When Ir(CH3C(O)CC(CH3)O)(C2H4)2/Ir(211) is calculated with rev-vdW-DF2, the shortest bond from adsorbate Ir to surface Ir is 2.66 Å, the shortest bond from adsorbate C to surface Ir is 2.11 Å, the shortest bond from adsorbate H to surface Ir is 1.89 Å, the shortest bond from adsorbate O to surface Ir is 2.04 Å, the longest Ir-C bond length within the adsorbate is 2.18 Å and the longest C-C bond length within the adsorbate is 1.51 Å.